DFT results

## AlN(000-1) with adsorbed H, reaction Ga(CH3)3(g) + H* → Ga(CH3)2* + CH4(g) (exchange with a surface group; the molecule's C atom bonds to the surface group's H atom, and the rest of the molecule stays on the surface) at a surface N atom, 75% H coverage of the top-layer atoms, lateral cell area 1.00 nm²
ωB97M-V//r2SCAN+rVV10 results
remark: not checked against measurements; includes a rearrangement after desorption
desorption energy of the gaseous product: -0.07 eV

## α-cristobalite SiO2(101) terminated by 4.9 non-geminal single silanol groups per nm², reaction O-Hf(NEtMe)3* + NH3 → O-Hf(NH2)(NEtMe)2* + HNEtMe (co-reactant's ligand exchange; following O-H* + Hf(NEtMe)4 → O-Hf(NEtMe)3* + HNEtMe; the grafted Hf is bonded to one O and one OH of the surface), 1.63 nm² simulation cell
rev-vdW-DF2//r2SCAN+rVV10 results
remark: not checked against measurements; includes a rearrangement after desorption; other bonds change too
desorption energy of the gaseous product: -1.04 eV

## β-Si3N4(0001) with 6.0 NH2 and 6.0 NH per nm², reaction N-H* + Ir(acac)3 → N-Ir(acac)2* + Hacac (first ligand exchange), 1.50 nm² cell
rev-vdW-DF2//r2SCAN+rVV10 results
remark: not checked against measurements
desorption energy of the gaseous product: 0.70 eV

## amorphous InGaZnO4 with 6.9 OH per nm², etch step *In + *OH + HI(g) → *In-I + H2O(g) (HI turning OH into H2O, with its I going to In), 1.16 nm² cell
RPBE//r2SCAN+rVV10 results
remark: not checked against measurements; a better way to the gas may need less; one patch of a glass that a learned potential made; the surface is metastable, as it has a lower form
desorption energy of the gaseous product: 0.14 eV

## Si(001)-2x1:Cl, reaction SiH4(g) + Cl* → H* + SiH3Cl(g) (exchange with a surface group; the two bonds swap partners) at a surface Si atom, 2.36 nm² simulation cell
HSE06-D3(BJ)//r2SCAN+rVV10 results
remark: not checked against measurements; includes a rearrangement after desorption
desorption energy of the gaseous product: 0.02 eV

## hydroxylated α-Al2O3(0001) with 15.3 bridging OH/nm², reaction O-H* + W(NtBu)2(NMe2)2 → O-W(NtBu)2(NMe2)* + HNMe2 (first ligand exchange), 1.37 nm² simulation cell
HSE06-D3(BJ)//r2SCAN+rVV10 results
remark: not checked against measurements; includes a rearrangement after desorption; other bonds change too
desorption energy of the gaseous product: -0.90 eV

## Si(001)-2x1:Cl, reaction AsH3(g) + Cl* → AsH2* + HCl(g) (exchange with a surface group; the two bonds swap partners) at a surface Ge atom next to Ge, 2.36 nm² simulation cell
rev-vdW-DF2//r2SCAN+rVV10 results
remark: not checked against measurements; includes a rearrangement after desorption
desorption energy of the gaseous product: -0.21 eV

## amorphous Ta2O5 with 4.7 OH per nm², reaction O-H* + AlMe2Cl → O-AlMeCl* + CH4 (first ligand exchange), 1.27 nm² cell
rev-vdW-DF2//r2SCAN+rVV10 results
remark: not checked against measurements; includes a rearrangement after desorption; one patch of a glass that a learned potential made
desorption energy of the gaseous product: -0.65 eV

## fluorine-terminated bixbyite-type In2O3(111) with a F surface density of 3.4 nm⁻², ligand transfer F* + Si(CH3)3(NMe2) → NMe2* + SiF(CH3)3, which hands NMe2 to a top In atom (originally bonded to 3 O and 3 F), in-plane supercell area: 1.78 nm2
r2SCAN+rVV10 results
remark: not checked against measurements; includes a rearrangement after desorption; the product has a lower form
desorption energy of the gaseous product: -0.13 eV

## clean amorphous HfO2 surface, etch step *OH + *OH → *O + H2O(g) (H2O forming from OH and a neighbouring OH; once the site has reacted with 2 HF), in-plane supercell area: 1.19 nm2
RPBE//r2SCAN+rVV10 results
remark: not checked against measurements; a better way to the gas may need less; one patch of a glass that a learned potential made
desorption energy of the gaseous product: 0.53 eV

## Nb(110) with 4.9×10¹⁴ Cl/cm² on its terrace, etch step *NbO + *Cl → NbOCl(g) (the Nb is an adatom, and takes Cl from the terrace), in-plane supercell area: 1.23 nm2
rev-vdW-DF2//r2SCAN+rVV10 results
remark: not checked against measurements; the open-shell product is less sure
desorption energy of the gaseous product: 5.46 eV

## (0001)-oriented GaN whose top Ga sites are 75% OH-covered and otherwise H2O-covered, etch step *Ga + *OH + HCl(g) → *Ga-Cl + H2O(g) (HCl turning OH into H2O), in-plane supercell area: 1.05 nm2
r2SCAN+rVV10 results
remark: not checked against measurements; a better way to the gas may need less; other bonds change too; the polar slab has an unscreened field; the surface is metastable, as it has a lower form
desorption energy of the gaseous product: 0.52 eV

## otherwise clean silicon(001)-2×1 with one gallium atom bonded to the first atom as its dimer partner, reaction H* + H* → H2(g) (recombinative desorption) at neighbouring atoms of two dimers in one row (Si-H and Si-H), 2.36 nm² simulation cell
r2SCAN+rVV10 results
remark: not checked against measurements; a bare dimer is flat rather than buckled in some state; includes a rearrangement after desorption
desorption energy of the gaseous product: -0.06 eV

## fluorinated anatase TiO2(101) with an F coverage of 10.3 nm⁻², ligand transfer F* + SiCl2(CH3)2 → Cl* + SiFCl(CH3)2, which hands Cl to a top Ti atom (originally bonded to 4 O and 2 F), in-plane supercell area: 1.16 nm2
RPBE//r2SCAN+rVV10 results
remark: not checked against measurements; includes a rearrangement after desorption
desorption energy of the gaseous product: -1.50 eV

## H-covered Ge(001)-2×1, strained by +1.5% in its plane, reaction H* + H* → H2(g) (recombinative desorption; both atoms leave one Ge atom) with both atoms from the first of two neighbouring top atoms that aren't dimerised (GeH-H and GeH-H), 2.64 nm² simulation cell
RPBE//r2SCAN+rVV10 results
remark: not checked against measurements; includes a rearrangement after desorption
desorption energy of the gaseous product: -0.33 eV